Computed values

Formula  Space group  Theory  CIELAB lightness  a* (CIELAB colour)  CIELAB b*  C* (CIELAB color)
La₂ZrPd₉  P4/mmm  r²SCAN  80  -3  4  5
Ti₂Pt₉Sn  P4/mmm  r²SCAN  83  -2  -2  2
Mg₁₅Hf  P-6m2  r²SCAN  91  2  -1  2
LiSr₂Pt₄Ge₃  P-4m2  r²SCAN  75  0.00  10  10
LaRh₂Al₉  P6/mmm  r²SCAN  83  2  3  4
Ba₆As₃O₂  I4/mmm  r2SCAN+rVV10  54  -4  -6  7
AuZn  P2/m  r²SCAN  85  2  -1  2
WAl6Ge  Pm-3  r²SCAN  80  2  -3  3
Zr2TiN3  I4/mmm  r²SCAN  91  0.00  22  22
LaRhCuZn  R3m  r²SCAN  80  1  2  2
AuTi4S8  F-43m  r²SCAN  66  -3  6  7
Cu₂SbSe₄  P-42m  r²SCAN  55  4  -2  5